Formula & Symmetry & System & Functional & Remark & Smallest-magnitude principal value of A(¹⁸³W) [MHz] & Principal ¹⁸³W hyperfine coupling constant (second largest in magnitude) [MHz] & Largest-magnitude principal value of the ¹⁸³W hyperfine tensor [MHz] \\
\hline
HfZrO4 & Pc & Ga on Hf's site next to W on Hf's site, polar orthorhombic phase, Hf and Zr in alternate (001) planes, charge -1, spin 1, about C1 symmetry, nucleus: W with 7 O at 1.99 to 2.30 Å, part of the defect and with the most spin & HSE06 hybrid DFT & transition-metal guests' couplings missed their lab check; much of the isotropic part may be the PAW potential's error; the PAW potential made test molecules' isotropic parts too large; the orbital term is left out, and may be large; the isotropic part lacks core polarization; in a test radical the isotropic part was over 25% off the all-electron value & -163 & -191 & -195 \\
monoclinic HfO2 & P21/c & Ca on Hf's site next to W on Hf's site, charge -2, spin 1, about C1 symmetry, nucleus: W with 7 O at 1.97 to 2.21 Å, part of the defect and with the most spin & HSE06 hybrid DFT & transition-metal guests' couplings missed their lab check; much of the isotropic part may be the PAW potential's error; the PAW potential made test molecules' isotropic parts too large; the orbital term is left out, and may be large; the isotropic part lacks core polarization; in a test radical the isotropic part was over 25% off the all-electron value & -157 & -179 & -198 \\